DFT results

Crystal & System & Method & Remark & Result \\
\hline
aqueous conversion of [Ni(NO2)(H2O)4]⁺ (distorted octahedral, triplet, ligand bound by 2 O) to [Ni(NO2)(H2O)5]⁺ (octahedral, triplet, ligand bound by 1 N) & balanced by liquid water; ligand, in any protonation state: nitrite & r2SCAN-D4/SMD//B3LYP-D4 with no outer waters & not checked against measurements & ΔG°(25 °C) -8.0 kJ mol⁻¹ \\
amorphous InGaZnO$_4$ & O atom (bonded to 2 In and 1 Ga; 2.49 Å from the defect) at interstitial H (charge -1; as H on metal; nearest metals Zn at 1.7 Å, Zn at 1.7 Å, Ga at 2.2 Å, In at 2.8 Å and In at 3.0 Å) & LAK on r2SCAN geometries & such values missed their lab check; a learned potential made the glass; usually not the lowest form at this charge & ¹⁷O quadrupolar coupling constant C_Q 4.33 MHz \\
a-SiO$_2$ (4.1 OH/nm²) & reaction O-[C4H12NSi]* + Zr(NMe2)4 → O-Zr(NMe2)3* + [C4H12NSi]NMe2 (Zr(NMe2)4 = tetrakis(dimethylamido)zirconium) at a full inhibitor layer of bis(dimethylamino)dimethylsilane (bound by SiMe2(NMe2)2 + H* → SiC4H12N* + C2H7N; 2.1 per nm²), A = 1.45 nm² per cell & HSE06-D3(BJ)//r2SCAN+rVV10 & not checked against measurements; an unconfirmed saddle; one patch of a glass that a learned potential made; the slab has a lower form & TS energy relative to separated reactants 1.38 eV; activation energy E$_a$ referenced to the adsorbed state 2.16 eV \\
gaseous FeOF2 & name: difluorooxoiron & binary-encounter-Bethe (BEB) theory on Hartree-Fock orbitals with an ωB97M-V threshold & not checked against measurements; its ionization threshold is unsure; Hartree-Fock's electronic state may differ from DFT's & maximum total electron-impact ionization cross section 5.72 Å²; E(σ$_{max}$) for electron-impact ionization 124 eV \\
Cu(100) with Pd in a quarter of its top layer & - & DFT (PBEsol) & the added element's arrangement is assumed & E$_{vac}$ − E$_F$ 4.82 eV \\
an extra Sr atom in organosilicate glass (SiCOH) with two methyl groups to three Si & charge +1, Fermi level at mid-gap, mean over cells' lowest sites & HSE06 on r2SCAN geometries & not checked against measurements; the glass is a bond-switching model & solution energy referenced to the isolated Sr atom -1.87 eV \\
bare p(2×2) buckled-dimer (100) surface of silicon modified by adding 3.4 HBr per square nanometer & recoil ejection of Br from the surface, outermost Br coordinated to 1 Si of the surface, kicked straight out along the normal, lateral cell area 1.18 nm², 0 K & r2SCAN molecular dynamics & not checked against measurements & outward kinetic energy of the emitted bromine atom far from the surface, estimated for a recoil of 5.01 eV 0.17 eV; outward kinetic energy of the emitted bromine atom far from the surface, estimated for a recoil of 5.409 eV 0.71 eV \\
the gas-phase reaction CoCp2 + H2O → CoCp(OH) + CpH & - & transition-state theory on PBE0-D3(BJ) & not checked against measurements; a ground state's spin is unsure; the products need a change of spin; the barrier from the reactants' complex may be much higher & log10 of the reaction frequency per molecule (s⁻¹) in 100 Pa of co-reactant at 200 °C -9.1; log10 of the reaction frequency per molecule (s⁻¹) in 100 Pa of co-reactant at 300 °C -7.0; log10 of the reaction frequency per molecule (s⁻¹) in 100 Pa of co-reactant at 400 °C -5.5 \\